{"compound": "Y6Au5Ga", "space_group": "Immm", "method": "r2SCAN", "interband imaginary permittivity ε″ at 0.5 eV": 72, "interband imaginary permittivity ε″ at 0.75 eV": 45, "interband imaginary permittivity ε″ at 1 eV": 23, "interband imaginary permittivity ε″ at 1.25 eV": 13, "interband imaginary permittivity ε″ at 1.5 eV": 11, "interband imaginary permittivity ε″ at 2 eV": 9.8}
{"compound": "Na2CuAlP2", "space_group": "Ibam, no. 72", "method": "r2SCAN", "3d orbital population per Cu atom (occupied states)": 9.8, "occupied Cu 3d band centre relative to the VBM [eV]": -2.63, "3p orbital population per Al atom (occupied states)": 2.0, "3p orbital population per P atom (occupied states)": 4.4, "occupied P 3p band centre relative to the VBM [eV]": -3.02}
{"compound": "alpha-Pb2BiVO6", "method": "r2SCAN+rVV10", "minimum V–O interatomic distance [Å]": 1.69, "minimum Bi–O interatomic distance [Å]": 2.17, "minimum Pb–O interatomic distance [Å]": 2.23}
{"compound": "LiAgPuBr6", "space_group": "P-31c, no. 163", "method": "r2SCAN+U", "magnetic moment [μB per atom]": 0.4}
{"compound": "Sc4Ni2PdAu", "space_group": "R-3m, no. 166", "method": "r2SCAN", "interband imaginary permittivity ε″ at 0.5 eV": 33, "interband imaginary permittivity ε″ at 0.75 eV": 12, "interband imaginary permittivity ε″ at 1 eV": 9.4, "interband imaginary permittivity ε″ at 1.25 eV": 8.1, "interband imaginary permittivity ε″ at 1.5 eV": 6.8, "interband imaginary permittivity ε″ at 2 eV": 7.7}
{"compound": "Sc3PdGa3Ge2", "space_group": "P-62m, no. 189", "method": "r2SCAN", "magnitude of CQ(Pd) [MHz]": 3.39, "highest Pd NQR frequency [MHz]": 1.02, "EFG Vzz (Ga) [×10²¹ V/m²]": -6.09, "(Vxx − Vyy)/Vzz at the Ga site": 0.14, "magnitude of CQ(Ga) [MHz]": 25.2, "highest Ga NQR frequency [MHz]": 12.6}
{"compound": "SrCl2F2", "space_group": "C2/m, no. 12", "method": "r2SCAN", "mh* along b [mₑ]": 1.5, "mh* (4° from a*) [mₑ]": 38}
{"compound": "Y4SiAsS2", "space_group": "P2/m", "method": "r2SCAN", "atomic volume [Å^3/atom]": 23}